Computed values

Task: estimate the r²SCAN ΔSCF on r²SCAN+rVV10 geometries result for a C atom (in C5HF6O2, which has no bond to the surface; bonded to 3 F and C; one of 2 alike) of reacted hexafluoroacetylacetone (enol) (split into C5HF6O2 (with no bond to the surface) and H (on O)) on hydroxylated (0001) surface of α-Al$_{2}$O$_{3}$ with a bridging OH density of 15.3 nm⁻² (coverage 0.73 per nm²) (remark: its lab check passed, but had no case like this; other products may be lower).
Answer: core-level C 1s binding energy (from the vacuum level of the adsorbate-free surface, calibrated to one measured line) 296.51 eV

Q: What does PBEsol ΔSCF on r²SCAN+rVV10 geometries give for a C atom (bonded to 3 H and N; one of 2 alike) of intact adsorbed SiMe3(NMe2) on bare W(110) (coverage 0.88 per nm²) (remark: its lab check passed, but had no case like this)?
A: The core-level C 1s binding energy (from the Fermi level, calibrated to one measured line) is 285.64 eV.

Q: What does r²SCAN ΔSCF on r²SCAN+rVV10 geometries give for a C atom (bonded to O and Co, and to Ni of the surface; one of 2 alike) of intact adsorbed CoCp(CO)2 on clean NiAl(110) surface (coverage 1.08 per nm²) (remark: its lab check passed, but had no case like this)?
A: The core-level C 1s binding energy (from the Fermi level, calibrated to one measured line) is 285.70 eV.

Q: What does PBEsol ΔSCF on r²SCAN+rVV10 geometries give for a C atom (bonded to H and 2 C, and to 2 Ir of the surface) of intact adsorbed RuCp2 on adsorbate-free Ir(111) (coverage 0.98 per nm²) (remark: its lab check passed, but had no case like this; partly dissociated, with a bond stretched by over 18%; at best metastable, as a reacted form is lower)?
A: The core-level C 1s binding energy (from the Fermi level, calibrated to one measured line) is 284.60 eV.